DFT results

r2SCAN run on Zr12AgAl3 (P4/mmm) finished: bulk modulus = 102 GPa
r2SCAN run on SrVGe3 (P63/mmc) finished: electronic DOS at the Fermi energy = 0.38 per eV per atom
r2SCAN run on SrMg2ZnGe (I4mm) finished: Sr 4d partial density of states at the Fermi level per eV per Sr atom = 0.41, Zn 3d partial density of states at the Fermi level per eV per Zn atom = 0.005, Ge 4s partial density of states at the Fermi level per eV per Ge atom = 0.019, Ge 4p partial density of states at the Fermi level per eV per Ge atom = 0.31
r2SCAN run on ZrAgGaAl (Pmmm) finished: Al quadrupolar coupling constant CQ (absolute value) = 10.1 MHz, highest ν_NQR(Al) = 2.96 MHz
r2SCAN run on Sc6O (P-31m) finished: magnetic moment per atom = 0.00 μ_B/atom
r2SCAN run on Mg4AgIn5 (P4/mmm) finished: interband ε2 at 0.5 eV = 97, interband ε2 at 0.75 eV = 40, interband ε2 at 1 eV = 21, interband ε2 at 1.25 eV = 29, interband ε2 at 1.5 eV = 25, interband ε2 at 2 eV = 29
r2SCAN run on Sr3Ca12Zn (P4/mmm) finished: electronic DOS at the Fermi energy = 1.20 per eV per atom
r²SCAN+rVV10 run on CsRb2SbBr6 (P21/c) finished: average Bader charge of Cs = 0.84 e, average Bader charge of Rb = 0.85 e, average Bader charge of Sb = 1.46 e, average Bader charge of Br = -0.67 e
r2SCAN run on NaBiPd2F8 (I422) finished: effective hole mass parallel to the ab plane = 17 m_0, hole effective mass along the c axis = 5.8 m_0
r2SCAN run on ordered CaZr0.5Ti0.5O3 (P21/c) finished: ΔE(VB1–VB2) = 0.00 eV
r2SCAN run on PrSn2 (Cmmm) finished: Pr 5d orbital occupancy per atom = 2.4, normalized first moment of the occupied Pr 5d projected density of states about EF = -2.04 eV, Sn 5s orbital occupancy per atom = 1.4, normalized first moment of the occupied Sn 5s projected density of states about EF = -7.06 eV, Sn 5p orbital occupancy per atom = 2.6, normalized first moment of the occupied Sn 5p projected density of states about EF = -2.17 eV
r2SCAN run on Ti3PdN (Cmcm) finished: formation energy from the elements = -1.11 eV per atom